DFT results

MoVSi₄ in C2/m, No. 12
functional: DFT (r2SCAN)
average of the 10 shortest interatomic distances from the V site: 2.567 angstrom